{"compound": "O hopping along Si²⁺-NH(for O)-Si²⁺ at a Si(001)/SiO2 interface, model A (across 10: Si-O-Si 139°)", "method": "HSE06 (VASP, on a learned potential's structure)", "energy of formation relative to the atom in the silicon crystal [eV]": 2.86, "activation barrier Ea for the diffusion jump [eV]": 1.13}
{"compound": "Σ5(210) boundary in Mo with B segregated interstitially at both position 1 and position 2", "method": "PET-MAD (a learned potential)", "per-defect segregation energy [eV]": -2.81, "grain boundary excess energy [J/m2]": -2.10, "excess volume [Å]": 0.614}
{"compound": "Ru (21-30) grain boundary with S at interstitial site 1 and O at interstitial site 2", "method": "PET-MAD (a learned potential)", "per-defect segregation energy [eV]": -1.86, "grain boundary excess energy [J/m2]": -0.441, "excess volume [Å]": 0.696}
{"compound": "Si hopping along O-Si⁴⁺-O at a Si(110)/SiO2 interface, model G (around 19: Si-O-Si 137° and 125°) at -3.0% strain", "method": "HSE06", "energy of formation relative to the atom in the silicon crystal [eV]": 3.48, "energy difference for the hop (final minus initial) [eV]": -0.897, "activation barrier Ea for the diffusion jump [eV]": 1.46}
{"compound": "oxygen on Pt(111), after 30 L of O2 at 700 K", "method": "the mean of r2SCAN and BEEF-vdW", "remark": "a saddle wasn't confirmed", "differential E_ads(O) at final coverage [eV]": -1.08, "integral adsorption energy per O atom [eV]": -1.08}
{"compound": "Ga_Si defect coordinated to 2 Ge and 2 Si at site 1 in plane 2 of Si0.5Ge0.5/a-Ti0.50(Si,Ge)0.50 junction sample 9", "method": "r2SCAN (VASP, relaxed)", "segregation energy E_seg from the bulk [eV]": -0.642, "electron barrier height shift [eV]": 0.277, "volume increase due to the dopant [Å³]": -1.78}
{"compound": "Al_Si defect coordinated to 2 Ge and 2 Si at site 1 in plane 5 of Si0.5Ge0.5/a-Ti0.50(Si,Ge)0.50 junction sample 2", "method": "r2SCAN (VASP, relaxed)", "segregation energy E_seg from the bulk [eV]": -0.314, "electron barrier height shift [eV]": 0.873, "volume increase due to the dopant [Å³]": 1.28}
{"compound": "(10-13) grain boundary in Ru with S substituted at both the large- and small-volume sites", "method": "PET-MAD (a learned potential, grain ang: 16, relaxed ang: 12)", "per-defect segregation energy [eV]": -0.284, "excess volume [Å]": 1.26}
{"compound": "atomic oxygen on a -1.5% strained Tc(0001) surface", "method": "the mean of r2SCAN and BEEF-vdW", "adsorption energy of atomic oxygen at 1/4 monolayer coverage [eV]": -3.51, "differential O adsorption energy from 1/4 to 1/2 ML [eV]": -3.26, "differential O chemisorption energy (1/2 → 1 ML) [eV]": -2.71, "ΔΦ at 1/4 ML [eV]": 0.38, "perpendicular O vibrational frequency at 1/4 ML [cm⁻¹]": 524, "energy change on swapping the surface and subsurface layers under oxygen [eV atom⁻¹]": 0.00}
{"compound": "C hopping along O-Si⁴⁺-O in amorphous SiO2, model A (around 2: Si-O-Si 119° and 171°)", "method": "PET-MAD (a learned potential)", "energy of formation relative to the atom in the silicon crystal [eV]": 3.88, "energy difference for the hop (final minus initial) [eV]": 0.0231}
{"compound": "Si migration along Sn–O–Si⁴⁺ at the Si(001)/SiO2 interface (Sn substituting for Si²⁺, model A, crossing 17, ∠Si–O–Si = 144°)", "method": "PET-MAD (a learned potential)", "energy of formation relative to the atom in the silicon crystal [eV]": 1.64, "energy difference for the hop (final minus initial) [eV]": 1.82}
{"compound": "Se for Si in plane 1 (site 3, with 4 Ti, 1 Ge and 1 Si as neighbours) at a contact of amorphous Ti0.50(Si,Ge)0.50 on Si0.5Ge0.5, sample 10", "method": "r2SCAN (VASP, relaxed)", "segregation energy E_seg from the bulk [eV]": -2.13, "electron barrier height shift [eV]": -0.121, "volume increase due to the dopant [Å³]": 8.23}
{"compound": "B_Si at the a-Ti0.33(Si,Ge)0.67/Si0.5Ge0.5 contact (sample 4, plane 1, site 3, neighbors: 2 Ti, 2 Ge, 2 Si)", "method": "r2SCAN", "volume increase due to the dopant [Å³]": -9.79, "residual ΔE after dopant removal [eV]": 0.00046, "unsigned residual change in volume following dopant removal [Å³]": 0.082}
{"compound": "O-covered W(110)", "method": "the mean of r2SCAN and BEEF-vdW", "adsorption energy of atomic oxygen at 1/4 monolayer coverage [eV]": -4.15, "differential O adsorption energy from 1/4 to 1/2 ML [eV]": -4.08, "differential O chemisorption energy (1/2 → 1 ML) [eV]": -3.57, "ΔΦ at 1/4 ML [eV]": -0.029, "perpendicular O vibrational frequency at 1/4 ML [cm⁻¹]": 506, "energy change on swapping the surface and subsurface layers under oxygen [eV atom⁻¹]": 0.00}
{"compound": "Ru (10-11) GB with V_Ru (loose site, 3× cell)", "method": "PET-MAD (a learned potential)", "per-defect segregation energy [eV]": 0.0975, "grain boundary excess energy [J/m2]": 1.35, "excess volume [Å]": 0.377}
{"compound": "Cu Σ11(113) grain boundary with S at interstitial site 1", "method": "LDA (SIESTA, unrelaxed, minimal basis)", "resistance-area product [fΩ m²]": 2.245}
{"compound": "C-doped a-Y0.33Si0.67/Si contact sample 2 (dopant on Si site 3, layer 1, coordination: 2 Y + 3 Si)", "method": "r2SCAN (VASP, relaxed)", "segregation energy E_seg from the bulk [eV]": -0.153, "electron barrier height shift [eV]": -0.195, "volume increase due to the dopant [Å³]": -12.0}
{"compound": "Si(110)/SiO2 interfacial C hopping (path Ge–Si¹⁺–O, Ge replacing Si⁰, model C, entry 47, r(Si–Si) = 2.35 Å, θ(Si–O–Si) = 141°, strain -2.0%)", "method": "r2SCAN (VASP, relaxed, arrangements: 3)", "energy of formation relative to the atom in the silicon crystal [eV]": 1.90, "energy difference for the hop (final minus initial) [eV]": 1.96}
{"compound": "Tl hopping along O-Al(for Si⁴⁺)-O at a thick Si(001)/SiO2 interface, model C (around 30: Si-O-Si 162° and 138°)", "method": "PET-MAD (a learned potential)", "energy difference for the hop (final minus initial) [eV]": 2.45, "activation barrier Ea for the diffusion jump [eV]": 4.55}
{"compound": "tin dopant replacing silicon at film site 12, next to 8 Ti and 1 Si atoms, in sample 1 of an amorphous Ti0.62Si0.38 contact to silicon", "method": "PET-MAD (a learned potential, unrelaxed)", "segregation energy E_seg from the bulk [eV]": 1.12}
{"compound": "Co Σ5(210) GB with H_i (site 1) + P_Co (tight site)", "method": "PET-OMATPES (a learned potential)", "per-defect segregation energy [eV]": -0.891, "grain boundary excess energy [J/m2]": -0.572, "excess volume [Å]": 0.911}
{"compound": "Cu Σ13(510) grain boundary (configuration 2, spacious and tight atomic sites both vacant)", "method": "r2SCAN (our DFT code, on a learned potential's structure)", "resistance-area product [fΩ m²]": 0.1466}
{"compound": "a Σ11(332) grain boundary in Mo with C in hole 1 and S for its roomy atom", "method": "PET-MAD (a learned potential)", "per-defect segregation energy [eV]": -1.33, "grain boundary excess energy [J/m2]": -0.0365, "excess volume [Å]": 1.06}
{"compound": "Si hopping along Si⁰-Ge(for Si³⁺)-CH2(for O) at a Si(110)/SiO2 interface, model G (entry 7: Si-Si 2.42 Å, Si-O-Si 128°) at +4.0% strain", "method": "PET-MAD (a learned potential)", "energy of formation relative to the atom in the silicon crystal [eV]": 2.27, "energy difference for the hop (final minus initial) [eV]": 0.00403}